Calculated properties

When ZrSiC2 in Cm is calculated with GGA-PBEsol, the G_VRH is 61.83 GPa, the Young's modulus (Voigt–Reuss–Hill average) is 166.3 GPa, the Poisson's ratio (Hill) is 0.345, the polycrystalline longitudinal sound velocity is 7.291 km s⁻¹, the polycrystalline shear wave velocity is 3.549 km s⁻¹ and the elastic-constant Debye temperature TD is 516.8 K.